Simulation summary

Formula, Case, Functional, Remark, Height of its centre of mass above the sheet's mid-plane [Å], Lateral distance of its centre of mass from the defect's centre [Å], Acute angle between the molecule's axis and the sheet's normal [degrees], Bader charge of the molecule [e], Shortest distance from the molecule's Cl to the sheet's H [Å], Cl-Cl bond length in the molecule [Å]
one Cl2 molecule on free-standing monolayer h-BN with a ten-atom hole (two fused rings) whose 8 rim atoms each carry one H, "the relaxed defect's two sides differ, and one is called the upper, in its well within the opening", r2SCAN+rVV10, the molecule can also react with the sheet, -0.21, 0.19, 23, 0.00, 2.55, 1.976